formula, system, functional, remark, Fermi contact term a_iso for ⁶⁷Zn [MHz], smallest-magnitude ⁶⁷Zn A-tensor principal component [MHz], principal ⁶⁷Zn hyperfine coupling constant of intermediate magnitude [MHz], ⁶⁷Zn hyperfine principal value (largest in magnitude) [MHz]
non-crystalline Ga-Zn oxide of metal composition Ga:Zn = 1:2, "Zn atom (neighbours O at 1.91, 1.93, 2.11 and 2.48 Å; nearest metal Ga at 2.87 Å; 1.88 Å from the defect) at an O vacancy (charge +1; the missing O was bonded to 1 Ga and 2 Zn; nearest metals Ga at 1.6 Å, Zn at 1.9 Å, Zn at 2.1 Å, Ga at 2.9 Å and Zn at 3.4 Å)", LAK on r2SCAN geometries, not checked against measurements; a learned potential made the glass; the isotropic part lacks core polarization; this form is never the stable one in HSE06, 10.7, 0.1, 7.2, 24.8
non-crystalline Ga-Zn oxide of metal composition Ga:Zn = 5:1, "Zn atom (neighbours O at 1.90, 1.96, 1.98 and 2.06 Å; nearest metal Zn at 3.00 Å; 2.45 Å from the defect) at an O vacancy with two H 3.8 and 4.0 Å away (charge +1; as unbonded H and H on metal; the missing O was bonded to 3 Ga; the metals nearest to the vacant site are Ga at 1.7 Å, Ga at 2.1 Å, Ga at 2.5 Å, Ga at 3.0 Å and Ga at 3.4 Å)", r²SCAN, a learned potential made the glass; the isotropic part lacks core polarization; this form is never the stable one in HSE06, -16.1, -14.9, -16.3, -17.1
low-density amorphous structure of InGaZnO4 at 5.24 grams per cubic centimetre, "Zn atom (neighbours O at 1.96, 2.05, 2.06 and 2.07 Å; nearest metal In at 3.10 Å; 2.22 Å from the defect) at an O vacancy with one H 2.5 Å away (charge 0; as H on metal; the missing O was bonded to 1 In, 1 Ga and 1 Zn; the metals nearest to the vacant site are In at 2.0 Å, Zn at 2.2 Å, In at 2.6 Å, Ga at 3.1 Å and Zn at 3.1 Å)", r²SCAN, not checked against measurements; a learned potential made the glass; the isotropic part lacks core polarization; this form is never the stable one in HSE06, 25.6, 20.4, 21.1, 35.3
a-InGaZnO (In:Ga:Zn = 1:3:6), "Zn atom (neighbours O at 1.90, 2.02 and 2.27 Å; H at 1.62 Å; nearest metal Ga at 2.82 Å; 1.62 Å from the defect) at an O vacancy with one H 2.4 Å away (charge 0; as H on metal; the missing O was bonded to 1 Ga and 2 Zn; the metals nearest to the vacant site are Zn at 1.6 Å, Ga at 1.8 Å, Ga at 2.7 Å, Zn at 2.9 Å and Zn at 3.4 Å)", r²SCAN, not checked against measurements; a learned potential made the glass; the isotropic part lacks core polarization; this form is never the stable one in HSE06, 18.7, 17.5, 18.0, 20.6